SCAN+rVV10 gives 4H-SnS2 [P63mc] (+3.38% shear strain between [1-100] and [0001]) an E_strain of 0.921 meV atom⁻¹ and a τ of 0.315 GPa. LDA gives ordered KTe0.5S1.5 [Cc] (remark: doubtful: it includes the strain energy of another functional's geometry) a formation enthalpy of -0.8 eV per atom. TASK predicts that Ca3Mg2Cu2As4 [P-3m1] (on the lattice of Sr3Mg2Cu2As4) has a calculated band gap Eg of 1.0 eV. r2SCAN+D3(BJ) predicts that RbAgH2Br4 [I222] has an electron effective mass m* of 0.38 m₀. LDA gives Rb2LaBiS4 [P2/m] a formation enthalpy of -1.4 eV per atom. BEEF-vdW predicts that Ni2BiPTe2 [Pm] has an average volume per atom of 23 Å^3/atom. r2SCAN gives Mg2BeHgZn2Te6 [C2] (+4.5% shear strain between [100] and [010]) an E_strain of 4.779 meV atom⁻¹ and a τ of 1.128 GPa. r2SCAN gives Ag3PS4 [Pmn21] (+1% biaxial strain in the (100) plane) (remark: without LO-TO splitting) a highest-frequency Γ mode without LO–TO splitting of 529 1/cm.